## the gas-phase dissociative electron attachment e⁻ + PdH(acac) → PdH⁻ + acac, acac: acetylacetonato
ωB97M-V//ωB97X-D3(BJ) results
remark: not checked against measurements
thermodynamic energy threshold E_thr at 0 K: 1.40 eV

## the gas-phase dissociative ionization e⁻ + GaCl(OiPr) → Ga(OiPr) + Cl⁺ + 2 e⁻
B2GP-PLYP-D3(BJ)//ωB97X-D3(BJ) results
remark: not checked against measurements
thermodynamic energy threshold E_thr at 0 K: 15.02 eV

## dissociative attachment process e + TeHCl → H + TeCl⁻ in the gas phase
B2GP-PLYP-D3(BJ)//ωB97X-D3(BJ) results
remark: not checked against measurements
thermodynamic energy threshold E_thr at 0 K: 0.21 eV

## the gas-phase dissociative electron attachment e⁻ + AlHMeCl → AlHMe + Cl⁻
CCSD(T)//ωB97X-D3(BJ) results
remark: not checked against measurements
thermodynamic energy threshold E_thr at 0 K: 1.69 eV

## dissociative attachment process e + IF7 → F + IF6⁻ in the gas phase
B2GP-PLYP-D3(BJ)//ωB97X-D3(BJ) results
remark: not checked against measurements
thermodynamic energy threshold E_thr at 0 K: -3.89 eV

## dissociative attachment process e + SiHF3 → H + SiF3⁻ in the gas phase
PBE0-D3(BJ)//ωB97X-D3(BJ) results
remark: not checked against measurements
thermodynamic energy threshold E_thr at 0 K: 1.75 eV

## NbO2 + Br⁻ channel of DEA to gaseous NbO2Br
ωB97M-V//ωB97X-D3(BJ) results
remark: not checked against measurements
thermodynamic energy threshold E_thr at 0 K: 0.85 eV

## gas-phase dissociative electron attachment e⁻ + Si(NMe2)(OEt) → Si(NMe2) + OEt⁻
B2GP-PLYP-D3(BJ)//ωB97X-D3(BJ) results
remark: not checked against measurements
thermodynamic energy threshold E_thr at 0 K: 2.95 eV

## the gas-phase dissociative electron attachment e⁻ + Nb(O)H3 → NbH3⁻ + O
CCSD(T)//ωB97X-D3(BJ) results
remark: not checked against measurements; some of this molecule's thresholds have a large triples correction
thermodynamic energy threshold E_thr at 0 K: 6.80 eV

## dissociative ionization of gaseous AlH3(PH3) by electron impact to give AlH3 + PH3⁺ + 2 e⁻
ωB97M-V//ωB97X-D3(BJ) results
remark: not checked against measurements
thermodynamic energy threshold E_thr at 0 K: 10.37 eV

## gas-phase dissociative ionization e⁻ + ZnMe(nPr) → Zn(nPr) + CH3⁺ + 2 e⁻
PBE0-D3(BJ)//ωB97X-D3(BJ) results
remark: not checked against measurements
thermodynamic energy threshold E_thr at 0 K: 12.96 eV

## gas-phase dissociative ionization e⁻ + IrCp(CO)(N2) → Ir(CO)(N2)⁺ + Cp + 2 e⁻
PBE0-D3(BJ)//ωB97X-D3(BJ) results
remark: not checked against measurements
thermodynamic energy threshold E_thr at 0 K: 11.81 eV